{"formula": "bare (001) face of TiSi2 in the C54 structure (Strukturbericht notation)", "case": "reaction Hf(MeCp)2Me(OMe) → Hf(MeCp)2(OMe)* + Me* (Hf(MeCp)2Me(OMe) = methoxo(methyl)bis(methylcyclopentadienyl)hafnium), lateral cell area: 1.57 nm²", "xc": "r²SCAN+rVV10", "remark": "this method missed its lab check on barriers; the saddle may be that of another motion; the slab has a lower form", "transition-state energy (relative to the separated reactants) [eV]": -1.48}
{"formula": "amorphous HfO2 with 6.7 OH per nm²", "case": "reaction O-H* + Si(nPr)Cl3 → O-Si(nPr)Cl2* + HCl (Si(nPr)Cl3 = trichloro(propyl)silane), 1.19 nm² cell", "xc": "r²SCAN+rVV10", "remark": "one patch of a glass that a learned potential made; other bonds change too", "length of the new Si-O bond in the product [Å]": 1.58}
{"formula": "Mo (110), bare", "case": "MoO2Cl2 adsorbed on a full inhibitor layer of CF3C2H4SH (bound by CF3C2H4SH → C3H4SF3* + ½ H2; 5.9 per nm²), less one molecule per cell,, 10 Pa gas pressure, 1.54 nm² cell", "xc": "transition-state theory on rev-vdW-DF2//r²SCAN+rVV10", "remark": "not checked against measurements; it binds more strongly between the inhibitors; the reference layer relaxed to a lower form; with estimated vibrations", "log10 of the equilibrium fractional coverage by the intact molecule, ignoring reactions (400 °C)": -11.0}
{"formula": "amorphous SiO2 with 4.1 OH per nm²", "case": "reaction O-[C5H10F3Si]* + MoO2Cl2 → O-MoOCl2(O[C5H10F3Si])* at a full inhibitor layer of (dimethylamino)dimethyl(3,3,3-trifluoropropyl)silane (bound by SiMe2(C2H4CF3)(NMe2) + H* → SiC5H10F3* + C2H7N; 2.1 per nm²), 1.45 nm² cell, gas at 10 Pa", "xc": "transition-state theory on HSE06-D3(BJ)//r²SCAN+rVV10", "remark": "not checked against measurements; an unconfirmed saddle; one patch of a glass that a learned potential made; the product can fall back, so it assumes a further step that takes 1 s; the slab has a lower form; with estimated vibrations", "log10 of the net rate per site in s⁻¹, ignoring competing reactions (250 °C)": -16.2, "log10 of the net rate per site in s⁻¹, ignoring competing reactions (400 °C)": -12.9, "log10 of the net rate per site in s⁻¹, ignoring competing reactions (550 °C)": -12.5}
{"formula": "W (110), bare", "case": "reaction Hf(NMe2)4 → Hf(NMe2)3* + NMe2* (Hf(NMe2)4 = tetrakis(dimethylamido)hafnium) at a full inhibitor layer of 1-hexene (bound by BuCHCH2 → C6H11* + ½ H2; 3.4 per nm²), 10 Pa gas pressure, 1.48 nm² cell", "xc": "transition-state theory on rev-vdW-DF2//r²SCAN+rVV10", "remark": "not checked against measurements; from a constrained structure, not a true saddle; the final products' energy is unknown; with estimated vibrations", "log10 of the net rate per site in s⁻¹, ignoring competing reactions (150 °C)": -44.5, "log10 of the net rate per site in s⁻¹, ignoring competing reactions (250 °C)": -37.3, "log10 of the net rate per site in s⁻¹, ignoring competing reactions (350 °C)": -32.5}
{"formula": "bare (100) face of TiN", "case": "reaction CHO2* + H2 → HCOOH + H* at a full inhibitor layer of HCOOH (bound by HCOOH → CHO2* + ½ H2; 5.6 per nm²), 10 Pa gas pressure, 1.78 nm² cell", "xc": "transition-state theory on optB88-vdW//r²SCAN+rVV10", "remark": "r2SCAN+rVV10 missed its lab check on layers' densities and losses; a higher saddle may lie on the way", "Arrhenius activation energy of the reaction from the adsorbed state (250 °C) [eV]": 2.05, "log10 of the rate constant of the reaction from the adsorbed state in s⁻¹ (250 °C)": -9.3, "log10 of the reverse rate constant in s⁻¹ (250 °C)": 10.4, "log10 of the reaction probability per collision (250 °C)": -25.2}
{"formula": "distorted cubic TaN(100), bare", "case": "reaction SiMe2(NMe2)2 → C6H17N2Si* + H* (by C-H scission, with the H going to the surface's N; SiMe2(NMe2)2 = bis(dimethylamino)dimethylsilane), lateral cell area: 1.54 nm²", "xc": "optB88-vdW//r²SCAN+rVV10", "remark": "not checked against measurements; a structure isn't fully relaxed; its electronic state is in doubt; the ideal slab's distortion is peculiar to this cell", "reaction energy (from the separated reactants to the adsorbed products) [eV]": -1.83}
{"formula": "amorphous TiO2 with 4.1 OH per nm², carrying the product of O-H* + MoCp2H2 → O-MoH(C5H5)2* + H2", "case": "reaction MoH(C5H5)2* + H2 → MoH2(C5H5)* + CpH, 1.46 nm² cell", "xc": "HSE06-D3(BJ)//r²SCAN+rVV10", "remark": "not checked against measurements; a lower path may exist; one patch of a glass that a learned potential made; the reference surface relaxed to a lower form; the surface rearranged as it relaxed", "transition-state energy (relative to the separated reactants) [eV]": 1.55}
{"formula": "amorphous MoO3 with 4.1 OH per nm² (a model of molybdenum's native oxide)", "case": "bis(ethylcyclopentadienyl)ruthenium adsorbed on a full inhibitor layer of (dimethylamino)trimethylsilane (bound by SiMe3(NMe2) + H* → SiC3H9* + C2H7N; 2.7 per nm²), 1.46 nm² cell, gas at 10 Pa", "xc": "transition-state theory on HSE06-D3(BJ)//r²SCAN+rVV10", "remark": "not checked against measurements; one patch of a glass that a learned potential made; with estimated vibrations", "log10 of the equilibrium fractional coverage by the intact molecule, ignoring reactions (250 °C)": -6.8}
{"formula": "Si0.5Ge0.5(100) with Si-OH and Ge-H on every dimer, zigzagging between the two sides of the row", "case": "reaction O-H* + MoO2Cl2 → O-MoO2Cl* + HCl, lateral cell area: 1.22 nm²", "xc": "r²SCAN+rVV10", "remark": "this method missed its lab check on barriers; one random arrangement of the alloy", "transition-state energy (relative to the separated reactants) [eV]": -0.25}
{"formula": "Cu (111), bare", "case": "dicarbonyl(cyclopentadienyl)(ethyl)ruthenium adsorbed on a full inhibitor layer of aniline (bound by aniline → C6H6N* + ½ H2; 5.4 per nm²), 10 Pa gas pressure, 1.48 nm² cell", "xc": "transition-state theory on rev-vdW-DF2//r²SCAN+rVV10", "remark": "not checked against measurements; with estimated vibrations", "log10 of the equilibrium fractional coverage by the intact molecule, ignoring reactions (250 °C)": -10.7}
{"formula": "Ru (0001), bare", "case": "reaction HfCp2Me2 → C12H15Hf* + H* (by C-H scission; HfCp2Me2 = bis(cyclopentadienyl)dimethylhafnium) at a full inhibitor layer of butanethiol (bound by BuSH → C4H9S* + ½ H2; 5.7 per nm²), less one molecule per cell,, 10 Pa gas pressure, 1.57 nm² cell", "xc": "transition-state theory on rev-vdW-DF2//r²SCAN+rVV10", "remark": "not checked against measurements; an unconfirmed saddle; assumes that the H is carried off; the inhibitors move aside, over an unknown barrier; with estimated vibrations", "log10 of the net rate per site in s⁻¹, ignoring competing reactions (150 °C)": -18.9, "log10 of the net rate per site in s⁻¹, ignoring competing reactions (250 °C)": -16.0, "log10 of the net rate per site in s⁻¹, ignoring competing reactions (350 °C)": -13.9}
{"formula": "Pt (111), bare", "case": "methoxo(methyl)bis(methylcyclopentadienyl)hafnium adsorbed, lateral cell area: 1.07 nm²", "xc": "r²SCAN+rVV10", "remark": "its electronic state is in doubt", "shortest distance from the molecule's C to the surface's Pt [Å]": 2.05, "elongation of the molecule's most stretched Hf-C bond on adsorption [%]": 10, "net Bader charge of the adsorbed molecule [e]": 0.49}
{"formula": "a-Ta2O5/O-Mo(PhEt)(PhEt·H)* with 4.7 OH nm⁻², formed via O-H* + Mo(PhEt)2 → O-Mo(PhEt)(PhEt·H)*", "case": "reaction Mo(PhEt)(PhEt·H)* + H2 → MoH(PhEt)* + PhEt·H2, lateral cell area: 1.27 nm²", "xc": "HSE06-D3(BJ)//r²SCAN+rVV10", "remark": "not checked against measurements; a lower path may exist; a structure isn't fully relaxed; its electronic state is in doubt; one patch of a glass that a learned potential made; the precursor's own reaction is doubtful; the reference surface isn't in its lowest form; the saddle may be that of another motion; the slab has a lower form; the surface rearranged as it relaxed", "transition-state energy (relative to the separated reactants) [eV]": 0.96}
{"formula": "hydroxylated hexagonal La2O3(0001) (10.0 OH/nm²)", "case": "MoCl5 adsorbed on a full inhibitor layer of aniline (bound by aniline + OH* → C6H6N* + H2O; 3.3 per nm²), less one molecule per cell,, lateral cell area: 1.20 nm²", "xc": "r²SCAN+rVV10", "remark": "the adsorbed precursor is ionized, so this holds only at about one per cell; the slab has a lower form; the surface has many forms, and lower ones may exist", "shortest distance from the molecule's Cl to the surface's H [Å]": 2.30, "height of the precursor's Mo above the undisturbed layer's top heavy atom [Å]": 0.0, "net Bader charge of the adsorbed molecule [e]": -0.87}
{"formula": "AlN(0001), with NH2 on three in four of the top Al atoms and NH3 on the rest, carrying the product of Mo(cht)(CO)3 → Mo(cht)(CO)2* + CO", "case": "reaction Mo(cht)(CO)2* + H2 → Mo(cht)(CO)2(H2) (which leaves the surface), lateral cell area: 1.00 nm²", "xc": "r²SCAN+rVV10", "remark": "an unconfirmed saddle; the polar slab has an unscreened field", "Bader charge of the reacting N atom at the transition state [e]": -1.54, "Bader charge of the reacting Mo atom at the transition state [e]": 1.31}